Computed values

crystal & system & functional & remark & result \\
\hline
β-Si3N4(0001) with 6.0 OH and 6.0 NH per nm² & reaction O-H* + MoOF4 → O-MoOF3* + HF, 1.50 nm² cell, gas at 10 Pa & transition-state theory on HSE06-D3(BJ)//r²SCAN+rVV10 & r2SCAN+rVV10 missed its lab check on sticking probabilities; from a constrained structure, not a true saddle; includes a surface proton's move; the slab has a lower form; with estimated vibrations & log10 of the net turnover frequency in s⁻¹ at 150 °C, neglecting competing reactions -2.0; log10 of the net turnover frequency in s⁻¹ at 250 °C, neglecting competing reactions -1.5; log10 of the net turnover frequency in s⁻¹ at 350 °C, neglecting competing reactions -1.2; log10 of the net turnover frequency in s⁻¹ at 450 °C, neglecting competing reactions -1.0 \\
W(110) (clean surface) & reaction HfCp(OMe)3 → C8H13HfO3* + H* (by C-H scission; HfCp(OMe)3 = (cyclopentadienyl)trimethoxohafnium) at a full inhibitor layer of bis(dimethylamino)dimethylsilane (bound by SiMe2(NMe2)2 → SiC4H12N* + C2H6N*; 1.3 per nm²), 1.48 nm² supercell, gas pressure 10 Pa & transition-state theory on optB88-vdW//r²SCAN+rVV10 & not checked against measurements; assumes that the H is carried off; with estimated vibrations & log10 of the net turnover frequency in s⁻¹ at 150 °C, neglecting competing reactions -13.5; log10 of the net turnover frequency in s⁻¹ at 250 °C, neglecting competing reactions -12.3; log10 of the net turnover frequency in s⁻¹ at 350 °C, neglecting competing reactions -11.5 \\
amorphous SiO₂ with 4.1 OH/nm² & reaction O-H* + HfCpCl3 → O-HfCl3* + CpH (HfCpCl3 = trichloro(cyclopentadienyl)hafnium) at a full inhibitor layer of acetic acid (bound by AcOH + OH* → C2H3O2* + H2O; 3.4 per nm²), 1.45 nm² supercell, gas pressure 10 Pa & transition-state theory on rev-vdW-DF2//r²SCAN+rVV10 & not checked against measurements; one patch of a glass that a learned potential made; the slab has a lower form; with estimated vibrations & log10 of the net turnover frequency in s⁻¹ at 150 °C, neglecting competing reactions -21.9; log10 of the net turnover frequency in s⁻¹ at 250 °C, neglecting competing reactions -18.2; log10 of the net turnover frequency in s⁻¹ at 350 °C, neglecting competing reactions -15.6 \\
bare Ru(0001) & reaction [C2F3O2]* + Hf(NMe2)4 → NMe2* + [C2F3O2]Hf(NMe2)3* (Hf(NMe2)4 = tetrakis(dimethylamido)hafnium) at a full inhibitor layer of CF3COOH (bound by CF3COOH → C2O2F3* + ½ H2; 6.3 per nm²), less one molecule per cell,, 1.57 nm² cell, gas at 10 Pa & transition-state theory on rev-vdW-DF2//r²SCAN+rVV10 & not checked against measurements; from a constrained structure, not a true saddle; the adsorbed precursor is ionized, so this holds only at about one per cell; with estimated vibrations & log10 of the net turnover frequency in s⁻¹ at 150 °C, neglecting competing reactions -20.7; log10 of the net turnover frequency in s⁻¹ at 250 °C, neglecting competing reactions -18.0; log10 of the net turnover frequency in s⁻¹ at 350 °C, neglecting competing reactions -16.2 \\
amorphous Al₂O₃ with 7.2 OH/nm² & reaction O-H* + Ru(EtCp)(dmpd) → O-Ru(dmpd)* + EtCpH (Ru(EtCp)(dmpd) = (2,4-dimethylpentadienyl)(ethylcyclopentadienyl)ruthenium), 1.11 nm² supercell, gas pressure 10 Pa & transition-state theory on rev-vdW-DF2//r²SCAN+rVV10 & this method missed its lab check on sticking probabilities; crowded by its periodic images; one patch of a glass that a learned potential made; the slab has a lower form; with estimated vibrations & log10 of the net turnover frequency in s⁻¹ at 150 °C, neglecting competing reactions -17.2; log10 of the net turnover frequency in s⁻¹ at 250 °C, neglecting competing reactions -13.9; log10 of the net turnover frequency in s⁻¹ at 350 °C, neglecting competing reactions -11.6; log10 of the net turnover frequency in s⁻¹ at 450 °C, neglecting competing reactions -10.0 \\
amorphous HfO2 with 6.7 OH per nm² & reaction [C5H7O2]* + Hf(OtBu)4 → OtBu* + [C5H7O2]Hf(OtBu)3* (Hf(OtBu)4 = tetrakis(tert-butoxo)hafnium) at a full inhibitor layer of acetylacetone (enol) (bound by Hacac + OH* → C5H7O2* + H2O; 3.3 per nm²), 1.19 nm² cell, gas at 10 Pa & transition-state theory on HSE06-D3(BJ)//r²SCAN+rVV10 & not checked against measurements; a higher saddle may lie on the way; a product has no bond to the surface, and might desorb; an unconfirmed saddle; crowded by its periodic images; one patch of a glass that a learned potential made; with estimated vibrations & log10 of the net turnover frequency in s⁻¹ at 150 °C, neglecting competing reactions -39.5; log10 of the net turnover frequency in s⁻¹ at 250 °C, neglecting competing reactions -33.5; log10 of the net turnover frequency in s⁻¹ at 350 °C, neglecting competing reactions -29.5 \\